Computed values

DFT (r2SCAN) predicts that BaMo4N6 in Pmm2 has a calculated density of 7.33 g cm⁻³, an energy above the convex hull of competing phases of -40 meV/atom, a crystal binding energy relative to isolated atoms of 5.59 eV per atom and a D(EF) of 0.15 per eV per atom.
DFT (r2SCAN) gives Ni3IrO4 in Pm-3m a calculated density of 9.20 g cm⁻³, an energy above the convex hull of competing phases of 438 meV/atom, a crystal binding energy relative to isolated atoms of 4.67 eV per atom and a D(EF) of 0.37 per eV per atom.
r2SCAN+rVV10 predicts that zincite (zinc oxide) has a calculated density of 5.77 g cm⁻³, an energy above the convex hull of competing phases of -954 meV/atom and a crystal binding energy relative to isolated atoms of 3.93 eV per atom. Experiment gives it a density of 5.606 g/cm³ (zincite) and a cohesive energy of 3.76 eV per atom (wurtzite).
DFT (r2SCAN) gives K3SrY2Sc6Ni6Bi7Se3 in R3m a calculated density of 6.03 g cm⁻³, an energy above the convex hull of competing phases of 61 meV/atom, a crystal binding energy relative to isolated atoms of 4.12 eV per atom and a D(EF) of 0.14 per eV per atom.
r2SCAN+rVV10 gives orthorhombic scandium(III) sulfide (Sc2S3) in Fddd a calculated density of 2.94 g cm⁻³ and a crystal binding energy relative to isolated atoms of 5.75 eV per atom. When it is measured, the density is 2.91 g/cm³ and the cohesive energy is 5.71 eV per atom (heats of formation).
r2SCAN+rVV10 gives β-tin in I41/amd a calculated density of 7.26 g cm⁻³, a crystal binding energy relative to isolated atoms of 3.39 eV per atom and a D(EF) of 0.429 per eV per atom. In the lab, Sn (I41/amd) shows a density of 7.28 g/cm³ (white (β), 298 K) and a cohesive energy of 301.7 kJ/mol.
DFT (r2SCAN) predicts that orthorhombic NaZr7Si7Te7 in Fmmm has a calculated density of 5.26 g cm⁻³, an energy above the convex hull of competing phases of 10 meV/atom, a crystal binding energy relative to isolated atoms of 4.97 eV per atom and a D(EF) of 0.25 per eV per atom.
DFT (PBEsol) predicts that hexagonal VW3C4 in P63mc has a calculated density of 13.59 g cm⁻³, an energy above the convex hull of competing phases of 77 meV/atom and a D(EF) of 0.34 per eV per atom.
DFT (r2SCAN) predicts that hexagonal Ti3Mo2SiC4 in P63/mmc has a calculated density of 6.17 g cm⁻³, an energy above the convex hull of competing phases of 60 meV/atom, a crystal binding energy relative to isolated atoms of 6.72 eV per atom and a D(EF) of 0.38 per eV per atom.
DFT (r2SCAN) predicts that orthorhombic SrLa2O4 in Cmcm has a calculated density of 5.86 g cm⁻³, an energy above the convex hull of competing phases of 77 meV/atom and a crystal binding energy relative to isolated atoms of 6.40 eV per atom.
rev-vdW-DF2 gives monoclinic InO(NO3) in P21/c a calculated density of 4.10 g cm⁻³ and an energy above the convex hull of competing phases of 22 meV/atom.
DFT (r2SCAN) predicts that tetragonal ScFe2Rh4Hg2H in I4/mmm has a calculated density of 11.02 g cm⁻³, a crystal binding energy relative to isolated atoms of 4.14 eV per atom and a D(EF) of 0.239 per eV per atom.
DFT (r2SCAN) gives orthorhombic ScIr3Ga2 in Cmmm a calculated density of 14.38 g cm⁻³, a crystal binding energy relative to isolated atoms of 5.90 eV per atom and a D(EF) of 0.33 per eV per atom.
DFT (r2SCAN) gives tetragonal SrLa3AlN3 in I4mm a calculated density of 5.60 g cm⁻³, a crystal binding energy relative to isolated atoms of 5.11 eV per atom and a D(EF) of 0.287 per eV per atom.
DFT (r2SCAN) gives monoclinic K3Er2IrS6 in C2/m a calculated density of 4.94 g cm⁻³ and an energy above the convex hull of competing phases of 93 meV/atom.
r2SCAN+rVV10 gives monoclinic Pb3TiO8 in P2/c a calculated density of 8.79 g cm⁻³, an energy above the convex hull of competing phases of 4 meV/atom and a crystal binding energy relative to isolated atoms of 4.70 eV per atom.